cubic diamond (C), substitutional F (F_C), charge -2, spin 1/2, about Cs symmetry, nucleus: F with 1 C at 1.31 Å, part of the defect, 1.97 Å from the atom with the most spin
functional: HSE06
remark: in a test radical the isotropic part was over 25% off the all-electron value
Fermi contact hyperfine constant for ¹⁹F: 111 MHz
anisotropic hf coupling A_aniso of ¹⁹F (A∥ = A_iso + 2A_aniso): 113 MHz

tetragonal MoSi2 [I4/mmm], freestanding (110) thin film (t = 0.23 nm), 1 ML, T = 300 K, I ∥ [1-1-1]
functional: PBEsol on rescaled r2SCAN geometries
remark: not checked against measurements
ballistic conductance per unit width: 5.28 G₀/nm
ballistic conductance per unit cross-sectional area: 1.81 ×10¹⁵ S/m²
ballistic conductance per area normalized to the bulk value: 11.6
σ/σ_bulk (same constant τ): 15.2
relative contribution of the majority spin channel to the total ballistic conductance: 44 %

splitting of CH3NH* into co-products CH3* and NH* on the (10-11) face of ruthenium
functional: optB88-vdW//rev-vdW-DF2
remark: not checked against measurements
reaction energy E_rxn, non-interacting separate adsorbates: -0.83 eV

rutile SnO2, Mg dopant on a Sn site (Mg_Sn), direction-averaged, q = -2, n_def = 1e20 cm⁻³, carrier-phonon scattering not included
functional: PBEsol (partly with r2SCAN force constants) + T-matrix and Boltzmann transport
remark: the same calculation in r2SCAN missed its lab check on dopants that give free carriers; the defect's scattering is probably a little low
lattice thermal conductivity at 300 K with defect scattering from force-constant changes only: 30.9 W m-1 K-1

reaction Al(Me-amd)(C2H5)2* → Al(Me-amd)(C2H5)* + C2H5* on Al-terminated RuAl(100), Me-amd: N,N'-dimethylacetamidinate
functional: r2SCAN+rVV10//rev-vdW-DF2
remark: the same calculation in rev-vdW-DF2 missed its lab check
barrier height from the adsorbed reactant to the transition state: 1.05 eV
Ea,app (from the gas-phase reactant): -1.05 eV

clean InAs(110), reaction Zn (adatom) + In (top layer) → Zn (top layer) + In (adatom) (an adatom's exchange into the top layer), 1.57 nm² cell
functional: transition-state theory on RPBE//r2SCAN+rVV10
remark: not checked against measurements
log10 of the rate constant in s⁻¹ at 400 °C: 5.7
log10 of the rate constant in s⁻¹ at 550 °C: 7.0
log10 of the rate constant in s⁻¹ at 700 °C: 7.8

F adatom on freestanding monolayer 1T-SnS2
functional: r2SCAN+rVV10+SOC
remark: the same atoms are lower as another defect; such values missed their lab check
transition level ε(+/−) measured from the VBM: 1.05 eV
transition level ε(+/−) measured down from the CBM: 0.90 eV
CTL (+1/-1) w.r.t. vacuum: -6.06 eV

amorphous In-Ga oxide (In:Ga = 3:1), Ga atom (bonded to 4 O at 1.83 to 1.88 Å) (the lower in coupling of 2 such), defect-free, quenched sample 2
functional: HSE06 on r2SCAN geometries
remark: such values missed their lab check; a learned potential made the glass
⁷¹Ga NMR quadrupolar coupling parameter C_Q: 6.5 MHz